DFT results

compound  space group  case  theory  result  measured
CaPo  Fm-3m  temperature: 300, bands: hse06, carriers: electrons, doping: 19  AMSET without the carriers' screening of phonons (r²SCAN's bands fitted to HSE06's, with spin-orbit coupling)  AMSET electron drift mobility at room temperature 66 cm²/(V s); AMSET electron mobility along the second-best axis at room temperature 66 cm²/(V s); fraction of electron scattering due to polar phonons in the pure crystal at room temperature 98 %; 1/τ_POP (electrons, pure crystal, 300 K) 76.8 per ps; AMSET-calculated mobility at room temperature for an electron concentration of 10¹⁹ cm⁻³ 50 cm²/(V s); AMSET n-type conductivity at room temperature for n = 10¹⁹ cm⁻³ 80 S/cm  -
α-Ga2O3  R-3c  temperature: 300, bands: hse06, carriers: electrons, doping: 19  AMSET (r²SCAN's bands fitted to HSE06's, with spin-orbit coupling)  AMSET electron drift mobility at room temperature 340 cm²/(V s); AMSET electron mobility along the second-best axis at room temperature 346 cm²/(V s); fraction of electron scattering due to polar phonons in the pure crystal at room temperature 93 %; 1/τ_POP (electrons, pure crystal, 300 K) 18.3 per ps; AMSET-calculated mobility at room temperature for an electron concentration of 10¹⁹ cm⁻³ 203 cm²/(V s); AMSET n-type conductivity at room temperature for n = 10¹⁹ cm⁻³ 325 S/cm  Ga2O3 (α (corundum), R-3c): electron mobility = 65 cm²/(V s) (Sn-doped, 1e17-1e20 cm-3, Mist-CVD film)
orthorhombic RuTe2  -  temperature: 300, bands: hse06, carriers: electrons, doping: 19  AMSET without the carriers' screening of phonons (r²SCAN's bands fitted to HSE06's, with spin-orbit coupling)  AMSET electron drift mobility at room temperature 111 cm²/(V s); AMSET electron mobility along the second-best axis at room temperature 118 cm²/(V s); fraction of electron scattering due to polar phonons in the pure crystal at room temperature 95 %; 1/τ_POP (electrons, pure crystal, 300 K) 19.1 per ps; AMSET-calculated mobility at room temperature for an electron concentration of 10¹⁹ cm⁻³ 68 cm²/(V s); AMSET n-type conductivity at room temperature for n = 10¹⁹ cm⁻³ 109 S/cm  -
Sc2OSe2  C2/m  temperature: 300, carriers: electrons, doping: 19  AMSET in r²SCAN with spin-orbit coupling  AMSET electron drift mobility at room temperature 28 cm²/(V s); Seebeck coefficient calculated with AMSET at room temperature and an electron concentration of 10¹⁹ cm⁻³ -332 μV K⁻¹; AMSET power factor at room temperature and optimal electron doping 17.8 μW/(cm K²)  -
In4Se3S  P63mc  -  AMSET without the carriers' screening of phonons (r²SCAN's bands fitted to HSE06's, with spin-orbit coupling)  AMSET electron drift mobility at room temperature 468 cm²/(V s); AMSET power factor at room temperature and optimal electron doping 3.7 μW/(cm K²); Seebeck coefficient calculated with AMSET at room temperature and an electron concentration of 10¹⁹ cm⁻³ -98 μV K⁻¹; maximum n-type thermoelectric figure of merit at room temperature for an assumed κL 0.10; AMSET electron mobility along the second-best axis at room temperature 422 cm²/(V s); 1/τ_POP (electrons, pure crystal, 300 K) 23.4 per ps  -
perovskite SnBaO3  -  -  AMSET (r²SCAN's bands fitted to HSE06's, with spin-orbit coupling)  AMSET electron drift mobility at room temperature 180 cm²/(V s); AMSET power factor at room temperature and optimal electron doping 2.9 μW/(cm K²); Seebeck coefficient calculated with AMSET at room temperature and an electron concentration of 10¹⁹ cm⁻³ -96 μV K⁻¹; maximum n-type thermoelectric figure of merit at room temperature for an assumed κL 0.08; AMSET electron mobility along the second-best axis at room temperature 180 cm²/(V s); 1/τ_POP (electrons, pure crystal, 300 K) 44.9 per ps  electron mobility = 150 cm²/(V s)
ZnAs  P21/c  temperature: 300, bands: hse06, carriers: electrons, doping: 19  AMSET without the carriers' screening of phonons (r²SCAN's bands fitted to HSE06's, with spin-orbit coupling)  AMSET electron drift mobility at room temperature 1574 cm²/(V s); AMSET electron mobility along the second-best axis at room temperature 1510 cm²/(V s); fraction of electron scattering due to polar phonons in the pure crystal at room temperature 98 %; 1/τ_POP (electrons, pure crystal, 300 K) 11.4 per ps; AMSET-calculated mobility at room temperature for an electron concentration of 10¹⁹ cm⁻³ 763 cm²/(V s); AMSET n-type conductivity at room temperature for n = 10¹⁹ cm⁻³ 1222 S/cm  -
Tl2SeS  P4/mbm  temperature: 300, bands: hse06, carriers: electrons, doping: 19  AMSET without the carriers' screening of phonons (r²SCAN's bands fitted to HSE06's, with spin-orbit coupling)  AMSET electron drift mobility at room temperature 60 cm²/(V s); AMSET electron mobility along the second-best axis at room temperature 51 cm²/(V s); fraction of electron scattering due to polar phonons in the pure crystal at room temperature 100 %; 1/τ_POP (electrons, pure crystal, 300 K) 105.3 per ps; AMSET-calculated mobility at room temperature for an electron concentration of 10¹⁹ cm⁻³ 54 cm²/(V s); AMSET n-type conductivity at room temperature for n = 10¹⁹ cm⁻³ 87 S/cm  -
TaHfCu6Te7I  R3m  temperature: 300, bands: hse06, carriers: electrons, doping: 19  AMSET without the carriers' screening of phonons (r²SCAN's bands fitted to HSE06's, with spin-orbit coupling)  AMSET electron drift mobility at room temperature 34 cm²/(V s); AMSET electron mobility along the second-best axis at room temperature 33 cm²/(V s); fraction of electron scattering due to polar phonons in the pure crystal at room temperature 73 %; 1/τ_POP (electrons, pure crystal, 300 K) 19.9 per ps; AMSET-calculated mobility at room temperature for an electron concentration of 10¹⁹ cm⁻³ 16 cm²/(V s); AMSET n-type conductivity at room temperature for n = 10¹⁹ cm⁻³ 26 S/cm  -
MgZn2As2  P-3m1  temperature: 300, bands: hse06, carriers: electrons, doping: 19  AMSET without the carriers' screening of phonons (r²SCAN's bands fitted to HSE06's, with spin-orbit coupling)  AMSET electron drift mobility at room temperature 313 cm²/(V s); AMSET electron mobility along the second-best axis at room temperature 299 cm²/(V s); fraction of electron scattering due to polar phonons in the pure crystal at room temperature 96 %; 1/τ_POP (electrons, pure crystal, 300 K) 29.4 per ps; AMSET-calculated mobility at room temperature for an electron concentration of 10¹⁹ cm⁻³ 233 cm²/(V s); AMSET n-type conductivity at room temperature for n = 10¹⁹ cm⁻³ 374 S/cm  -
ZnCdGe2O6  R3  temperature: 300, bands: hse06, carriers: electrons, doping: 19  AMSET (r²SCAN's bands fitted to HSE06's, with spin-orbit coupling)  AMSET electron drift mobility at room temperature 224 cm²/(V s); AMSET electron mobility along the second-best axis at room temperature 224 cm²/(V s); fraction of electron scattering due to polar phonons in the pure crystal at room temperature 88 %; 1/τ_POP (electrons, pure crystal, 300 K) 27.3 per ps; AMSET-calculated mobility at room temperature for an electron concentration of 10¹⁹ cm⁻³ 193 cm²/(V s); AMSET n-type conductivity at room temperature for n = 10¹⁹ cm⁻³ 310 S/cm  -
Cu3PSe3S  Cm  -  AMSET without the carriers' screening of phonons (r²SCAN's bands fitted to HSE06's, with spin-orbit coupling)  AMSET electron drift mobility at room temperature 276 cm²/(V s); AMSET power factor at room temperature and optimal electron doping 15.8 μW/(cm K²); Seebeck coefficient calculated with AMSET at room temperature and an electron concentration of 10¹⁹ cm⁻³ -252 μV K⁻¹; maximum n-type thermoelectric figure of merit at room temperature for an assumed κL 0.37; AMSET electron mobility along the second-best axis at room temperature 243 cm²/(V s); 1/τ_POP (electrons, pure crystal, 300 K) 11.3 per ps  -